* SnCuAg<sub>2</sub> (P2<sub>1</sub>/m, no. 11): PET-OMat-S (machine-learned potential) volume 17.9 A^3/atom
* iron monoantimonide (P6<sub>3</sub>/mmc, no. 194), antiferromagnetic order between adjacent (10-10) planes: DFT-PBEsol D(E) averaged from about 0.4 eV below to about 0.4 eV above E<sub>F</sub> 0.839 states/eV per atom, maximum spin magnetic moment on a single atom 1.566 μB, total energy with respect to the ferromagnetically initialised solution -37.51 meV per Fe atom
* Al2GaAs3 (I-4m2), +2% biaxial strain in the (110) plane: SevenNet-l3i5 (machine-learned potential) E<sub>strain</sub> 5.097 meV/atom, average in-plane stress (tensile positive) 1.718 GPa
* Ti7C3N4 (I4mm), at 1.5 GPa: DFT-PBEsol D(E) averaged from about 0.4 eV below to about 0.4 eV above E<sub>F</sub> 0.315 states/eV per atom
* VCrO<sub>3</sub> (R3, no. 146), constrained to the TiVO<sub>3</sub> lattice: DFT-PBE D(E) averaged from about 0.2 eV below to about 0.2 eV above E<sub>F</sub> 0.759 states/eV per atom, spin polarisation in the vicinity of the Fermi level 12.94 %, maximum spin magnetic moment on a single atom 2.284 μB
* Cu<sub>2</sub>CsBr<sub>3</sub> (Cmcm, no. 63): SevenNet-0 (machine-learned potential) formation energy -0.90 eV atom⁻¹
* LiMg6MnO8 (P4/mmm): DFT-PBE net magnetic moment μ 0.25 μ_B/atom
* GaNi<sub>2</sub>La<sub>2</sub>As (Imm2, no. 44): DFT-PBEsol volume 20.4 A^3/atom
* In2PSb (P3m1), -0.5% biaxial strain in the (11-20) plane: DFT-PBEsol strain perpendicular to the (11-20) plane 0.416 %
* NiPtFeMn (Pmmm, no. 47), +3% strain applied along the [100] axis: DFT (LDA) D(E) averaged from about 0.2 eV below to about 0.2 eV above E<sub>F</sub> 1.345 states/eV per atom, spin polarisation in the vicinity of the Fermi level 2.00 %, maximum spin magnetic moment on a single atom 2.872 μB
* TiNbN2 (P4/mmm), +1.6% uniaxial strain along [001]: DFT-PBE volume 10.4 A^3/atom
* Al<sub>2</sub>Hf<sub>3</sub>Sr<sub>3</sub>C<sub>2</sub> (P-4m2, no. 115): DFT-PBE volume 22.8 A^3/atom
* zinc blende ZnS: DFT-r2SCAN average electron effective mass 0.19 m_0 [expt.: electron mass 0.34 m_e (cubic)]
* TaTi<sub>3</sub>Si<sub>4</sub> (Pmmm, no. 47): DFT-r2SCAN calculated E<sub>g</sub> 0.00 eV
* Sn<sub>2</sub>Ge<sub>2</sub>SeTe<sub>3</sub> (Cm, no. 8), +1.6% strain applied along the [001] axis: HSE06@PBE calculated E<sub>g</sub> (direct) 0.667 eV
* Ga<sub>2</sub>PAs (Pm, no. 6), (010) in-plane biaxial strain of +2.4%: DFT (LDA) cell length a 6.898 Å, b-axis lattice constant 3.846 Å, c-axis lattice parameter 9.759 Å, crystallographic density D<sub>x</sub> 4.721 g cm⁻³, mean nearest-neighbor separation 2.392 Å, minimum distance from P to its nearest neighbors 2.370 Å